{"compound": "chlorinated monoclinic HfO2(-111), with 9.2 Cl per nm²", "system": "reaction HfI* + 3 Cl* → Hf vacancy + HfCl3I(g) at a top Hf atom (originally bonded to 4 O and 3 Cl), 1.31 nm² cell", "method": "r2SCAN+rVV10", "remark": "not checked against measurements; includes the strain of a crowded layer; may include a rearrangement of the surface", "desorption energy of the etch product [eV]": 1.53}
{"compound": "amorphous indium gallium zinc oxide with an atomic ratio of In:Ga:Zn = 4:2:3", "system": "O atom (bonded to 3 In and 1 Zn at 2.04 to 2.34 Å), non-defective cell, melt-quench realization 4", "method": "HSE06 on r2SCAN geometries", "remark": "such values missed their lab check; a learned potential made the glass", "quadrupole coupling C_Q of ¹⁷O [MHz]": -0.68}
{"compound": "β-Si3N4(0001) with 6.0 NH2 and 6.0 NH per nm²", "system": "etch step (*N)SiF3 + NH3(g) → *NH + SiF3(NH2)(g) (NH3 breaking the last Si-N back bond; once the site has reacted with 2 HF), 1.50 nm² cell", "method": "ωB97M-V//r2SCAN+rVV10 with a CCSD(T) cluster correction", "remark": "r2SCAN+rVV10 missed its lab check on barriers; a higher saddle may lie on the way; the by-product is still bonded; the saddle covers only a later part of the step; the saddle covers only part of the step", "reverse barrier (from the adsorbed products) [eV]": 0.65}
{"compound": "abstraction reaction GeCl₂ + CH₃ → GeCl + CH₃Cl in the gas phase", "method": "ωB97X-D3(BJ)", "reaction entropy at 298 K and 1 bar [J/(mol K)]": -10.8, "zero-point contribution to the reaction enthalpy [kJ/mol]": 18.6}